DFT results

At the GGA-PBEsol level, the band of the Si-O stretch of O bonded to Hf and Si (mixed with the Hf-O stretch of O bonded to Hf and Si; one mode per cell) at the reacting site after the step O-H* + HfCp(NMe2)3 → O-Hf(C5H5)(NMe2)2* + HNMe2 on low-cristobalite SiO2(101) (single-silanol coverage: 4.9 nm⁻²) (cell covering 1.6 square nanometres) (remark: not checked against measurements; the product may have lower forms) shows an IR intensity per cell with the field normal to the surface of 140 km/mol.
At the GGA-PBEsol level, the band of the symmetric Ge-H stretch of GeH3 bonded to Ge (one mode per cell) at the reacting site after the step GeH4(g) → GeH3* + H* (at two bonded surface atoms (bare Ge and bare Ge)) on Si(110) slab with H atoms on the remaining surface sites (cell covering 1.3 square nanometres) (remark: not checked against measurements; the product may have lower forms) shows an IR intensity per cell with the field normal to the surface of 37 km/mol.
At the GGA-PBEsol level, the band of the rock of CH3 bonded to Si (mixed with the antisymmetric Si-C stretch of CH3 bonded to Si; the 2nd highest in wavenumber of 3 such; 2 modes per cell) at the reacting site before the step Cl* + SiMe3* → SiMe3Cl (earlier: SiMe3Cl dissociates at its bond to Cl) on bare Ir(111) surface (cell covering 1.0 square nanometres) (remark: not checked against measurements) shows an IR intensity per cell with the field normal to the surface of 0.0 km/mol.
At the r2SCAN+rVV10 level, the band of the Mo-Cl stretch of Cl bonded to Mo (one mode per cell) at the reacting site before the step MoO2Cl* → MoO2* + Cl* (earlier: MoO2Cl2 dissociates at its bond to Cl) on bare W(110) surface (cell covering 1.1 square nanometres) (remark: not checked against measurements; other bonds also changed, which the equation doesn't show) shows an IR intensity per cell with the field normal to the surface of 35 km/mol.
At the rev-vdW-DF2 level, the band of the Si-H stretch of SiH2 bonded to two O (the lower in wavenumber of 2 such; one mode per cell) at the reacting site after the step O-H* + O-SiH3* → (O)2SiH2* + H2 (earlier: SiH3(NiPr2) binds at O-H and loses NiPr2 as HNiPr2) on amorphous InGaZnO4 with 6.9 OH/nm² (cell covering 1.2 square nanometres) (remark: not checked against measurements; one small patch, and a learned potential made the glass; the product may have lower forms) shows an IR intensity per cell with the field normal to the surface of 12 km/mol.
At the GGA-PBEsol level, the band of the antisymmetric Mo-C stretch of C bonded to Mo and O (the lower in wavenumber of 2 such; 2 modes per cell) at the reacting site after the step Mo(CO)6 → Mo(CO)5* + CO on hydroxyl-terminated monoclinic HfO2(-111) with 2.3 terminal and 2.3 bridged OH per nm² (cell covering 1.3 square nanometres) (remark: not checked against measurements; the product may have lower forms) shows an IR intensity per cell with the field normal to the surface of 0.7 km/mol.
At the GGA-PBEsol level, the band of the in-plane vibration of H bonded to three Ru (mixed with the up-and-down vibration of H bonded to three Ru; the higher in wavenumber of 2 such; one mode per cell) at the reacting site before the step SiH3* → SiH2* + H* (earlier: SiH4 dissociates at its bond to H) on bare Ru(0001) (1.0 nm² cell) (remark: not checked against measurements; other bonds also changed, which the equation doesn't show) shows an IR intensity per cell with the field normal to the surface of 0.5 km/mol.
At the rev-vdW-DF2 level, the band of the antisymmetric N-C stretch of CH3 bonded to N (one mode per cell) at the reacting site after the step SiMe3(NMe2) → SiMe3* + NMe2* on bare α-Al2O3(0001) (1.4 nm² cell) (remark: not checked against measurements; other bonds also changed, which the equation doesn't show; the product may have lower forms) shows an IR intensity per cell with the field normal to the surface of 0.0 km/mol.
According to GGA-PBEsol, the band of the O-H stretch of weakly hydrogen-bonded OH bonded to three La (the lower in wavenumber of 2 such; one mode per cell) at the reacting site before the step O-HfCl3* + H2O → O-HfCl2(OH)* + HCl (earlier: HfCl4 binds at O-H and loses Cl as HCl) on hydroxylated hexagonal La2O3(0001) with 10.0 × 10¹⁴ OH per cm² (cell covering 1.2 square nanometres) (remark: not checked against measurements; one of several forms of this termination; rough, from few k-points) has a sum of the two in-plane components of the infrared intensity per cell of 300 km/mol.
According to r2SCAN+rVV10, the band of the bend of OH bonded to two Zr (the 2nd highest in wavenumber of 4 such; 3 modes per cell) at the reacting site after the step O-H* + HfCl4 → O-HfCl3* + HCl on hydroxylated m-ZrO2(001) with 7.5 bridging OH/nm² (cell covering 1.1 square nanometres) (remark: not checked against measurements; the product may have lower forms) has an IR intensity per cell with the field normal to the surface of 0.9 km/mol.
According to GGA-PBEsol, the band of the O-H stretch of OH bonded to Ge (one mode per cell) at the reacting site after the step O-H* + Hf(NEtMe)4 → O-Hf(NEtMe)3* + HNEtMe on Ge(100)-(2×1), with one OH and one H on each dimer, and every OH on the same side of the row (1.3 nm² cell) (remark: not checked against measurements; the product may have lower forms) has an IR intensity per cell with the field normal to the surface of 4.2 km/mol.
At the GGA-PBEsol level, the band of the twist of NH2 bonded to Hf and Si (one mode per cell) at the reacting site after the step N-H* + HfCl4 → N-HfCl3* + HCl on amorphous Si3N4 with 4.3 NH2 and 4.3 NH per nm² (1.2 nm² cell) (remark: not checked against measurements; one small patch, and a learned potential made the glass; the product may have lower forms; rough, from few k-points) shows a sum of the two in-plane components of the infrared intensity per cell of 420 km/mol.